Simulation summary

| Formula | Case | Theory | Remark | E_slab+ads − E_slab − E_ads,free [eV] |
|---|---|---|---|---|
| H2S adsorbed on α-cristobalite SiO2(101) with 4.9 OCH3 per nm² | coverage 0.61 per nm², intact | CCSD(T)-corrected RPA+rSE//r2SCAN+rVV10 | not checked against measurements; distant slab atoms move, so it may depend on the cell's size | -0.29 |
| GeH4 at the mono-H-terminated Si(111) surface, one H per topmost Si | adsorbed without dissociation, 0.87/nm² | ωB97M-V//r2SCAN+rVV10 | not checked against measurements | -0.18 |